{"compound": "LaRh3Ga2(10-11) surface", "space_group": "P6/mmm", "method": "r²SCAN", "surface energy per unit area [J/m²]": 1.71}
{"compound": "HfZr3O(11-26) surface", "space_group": "R3", "method": "r2SCAN+rVV10", "surface energy per unit area [J/m²]": 2.07}
{"compound": "hexagonal InGaO3", "space_group": "P63/mmc", "system": "(21-30) surface", "method": "r²SCAN", "surface energy per unit area [J/m²]": 1.36}
{"compound": "HfIrCu", "space_group": "Cmcm", "system": "(001) surface", "method": "r²SCAN", "surface energy per unit area [J/m²]": 2.06}
{"compound": "Zr2NiP(10-1) surface", "space_group": "P21/m", "system": "spin-paired calculation", "method": "r²SCAN", "surface energy per unit area [J/m²]": 1.70}
{"compound": "Sr2(CN2)F2(01-13) surface", "space_group": "P-3m1", "method": "r2SCAN+rVV10", "surface energy per unit area [J/m²]": 0.66}
{"compound": "Cu15Cd8TiSn8Te16S16(01-1) surface", "space_group": "P1", "method": "r2SCAN+rVV10", "surface energy per unit area [J/m²]": 0.50}
{"compound": "ThPt2Al", "space_group": "P63/mmc", "system": "(10-12) surface", "method": "r²SCAN", "surface energy per unit area [J/m²]": 1.44}
{"compound": "Sc3Te2S2(001) surface", "space_group": "C2/m", "method": "r²SCAN", "surface energy per unit area [J/m²]": 0.32}
{"compound": "Mg2CdWO6", "space_group": "P21", "system": "(10-2) surface", "method": "r²SCAN", "surface energy per unit area [J/m²]": 1.15}
{"compound": "beta-NbPd3(010) surface", "method": "r²SCAN", "surface energy per unit area [J/m²]": 1.83}
{"compound": "Y3Pt5(20-21) surface", "space_group": "P-62m", "method": "r²SCAN", "surface energy per unit area [J/m²]": 1.45}